DFT results

Q: What does GGA-PBEsol give for the band of the Si-O stretch of OH bonded to Si (the higher in wavenumber of 2 such; one mode per cell) at the reacting site after the step O-H* + O-Hf(OH)3* → (O)2Hf(OH)2* + H2O (earlier: HfCl4 binds at O-H and loses Cl as HCl, then H2O replaces the grafted group's Cl with OH, releasing HCl (three times)) on amorphous SiO2 with 4.1 OH per nm² (1.5 nm² cell) (remark: such values missed their lab check in r2SCAN+rVV10; one small patch, and a learned potential made the glass; the product may have lower forms)?
A: The band position (harmonic approximation) is 1060 cm^-1.